At the r²SCAN level, GdCu2Zn [P63/mmc] shows a net magnetization of 1.91 μB per atom.
According to r²SCAN, Mg5NbRh6 (10-10) [P-3m1, no. 164] has a surface energy per unit area of 1.96 J m-2.
According to HSE06, Mn2SiO4 olivine has a net magnetization of 0.00 μB per atom.
At the r²SCAN level, TaNb2C3 (0 1 0) [Immm, no. 71] shows a surface energy per unit area of 1.61 J m-2.
According to r2SCAN+rVV10, chalcopyrite BeGeAs2 has a computed smallest direct gap of 1.32 eV.
According to r²SCAN, CrSi2-type HfSn2 (11-20) has a surface energy per unit area of 1.18 J m-2.
At the r2SCAN+rVV10 level, GeSi2Se6 [Fdd2, no. 43] shows an elastic shear modulus of 14 GPa and a Young's modulus E of 34 GPa.
According to r²SCAN, CrAg20Au15 [Pmm2, no. 25] has a bulk modulus of 122 GPa.
At the r²SCAN level, Nb2CH2 [P-3m1, no. 164] shows an E_form of -0.48 eV atom⁻¹.
According to B3LYP, Cd15InSe16 [Im-3m, no. 229] has a volume per atom of 24.4 Å^3/atom.
At the r2SCAN+rVV10 level, the neutral Te vacancy (VTe) in Mg3MnTe4 [P-4m2, no. 115] shows a vacancy-induced change in total magnetic moment of 0.00 Bohr magnetons.
At the HSE06 level, Bi3GaO6 [Cmc21, no. 36] shows a computed smallest direct gap of 3.87 eV and a bandgap calculated with spin–orbit coupling (SOC) of 3.01 eV.
According to r²SCAN, CeNi2Cu2Al [Cmmm] (remark: the magnetic order is undecided) has a largest atom-resolved magnetic moment of 0.69 Bohr magnetons, a net magnetization of 0.00 T, an absolute DOS spin polarization at EF of 0.00 % and a FM stabilisation energy against the most favourable competing order of -4 meV per magnetic atom.
At the r²SCAN level, Pd2Te (1 5 0) [Cmc21, no. 36] shows a surface energy per unit area of 0.48 J m-2.
At the r2SCAN+rVV10 level, the (001) surface of Hg3TeI4 [I-4m2] shows an ionisation potential from a semi-local functional of 6.04 eV and an electron affinity Eea calculated with a semilocal XC functional of 5.15 eV.
According to r²SCAN, NaAlTe2 (1 1 0) [I4/mcm, no. 140] (remark: may be polar) has a surface energy per unit area of 0.68 J m-2.
According to r²SCAN, TiNbTc2 (1 1 1) [Fm-3m, no. 225] has a surface energy per unit area of 3.15 J m-2.
According to r²SCAN, BaTi2O5 [C2] has a ΔG_OH* of 2.10 eV, an OER overpotential of 0.94 V, a ΔG_O* − ΔG_OH* of 2.17 eV and an absolute deviation of ΔG_O − ΔG_OH from 1.6 eV of 0.57 eV.
According to r²SCAN, PrHfSbO6 [P312] (remark: 4f moments left out) has a net magnetization of 0.00 μB per atom.
According to r2SCAN+rVV10, MnPd6Bi [P4/mmm] (remark: the magnetic order is undecided) has a largest atom-resolved magnetic moment of 4.22 Bohr magnetons, a net magnetization of 0.45 T, an absolute DOS spin polarization at EF of 18 % and a FM stabilisation energy against the most favourable competing order of 3 meV per magnetic atom.
According to r²SCAN, the Be interstitial (Be_i) in Hf2C [P-3m1, no. 164] has a binding energy of an extra beryllium atom to the host lattice of -0.55 eV, a relaxation volume of one Be interstitial of 9.0 Å3 and a net cell magnetic moment change ΔM for one added Be atom of 0.00 Bohr magnetons.
According to PBEsol, the (0001) surface of BaCu2Ga [R-3m] has an E_vac − EF of 1.87 eV.
According to PBEsol, Ti4GeSi3 (1 0 0) [P21/m, no. 11] has a surface energy per unit area of 1.97 J m-2.
At the r²SCAN level, the (10-10) surface of Ti8Ga4CN3 [P-3m1] shows a ΔE_ads of undissociated H2O at the r²SCAN level of -0.88 eV.
According to r²SCAN, Sr8Mn4SnGe7O4S24 [Cm] has an elastic shear modulus of 20 GPa and a Young's modulus E of 53 GPa.
According to r²SCAN, CdInPSe [R3m] has a D_calc of 5.15 g/cm³, a formation energy ΔEcp relative to the most competing phases of 19 meV atom⁻¹ and an E_coh per atom of 2.90 eV atom⁻¹.
At the r2SCAN+rVV10 level, Zr3Ti2Ga3 (10-12) [P63/mcm, no. 193] shows an E_vac − EF of 4.15 eV.
At the HSE06 level, Mg3MoO6 [R-3, no. 148] shows a computed band-gap energy of 3.83 eV.
At the G0W0 from r2SCAN level, Mg2HgZnSe4 [I-42m, no. 121] (start: r²SCAN) shows a minimum direct gap from r²SCAN-based G₀W₀ of 2.55 eV and a G₀W₀/r²SCAN gap difference Eg(direct) − Eg(fundamental) of 0.00 eV.
According to r²SCAN, Mg3Al9O15N [Pm, no. 6] has an elastic shear modulus of 114 GPa and a Young's modulus E of 289 GPa.
According to r²SCAN, ErPdGa2 [Cmcm, no. 63] has an elastic shear modulus of 57 GPa and a Young's modulus E of 146 GPa.
According to G0W0 from r2SCAN, Rb2AgVSe4 [Fddd, no. 70] (start: r²SCAN) has a minimum direct gap from r²SCAN-based G₀W₀ of 2.42 eV and a G₀W₀/r²SCAN gap difference Eg(direct) − Eg(fundamental) of 0.12 eV.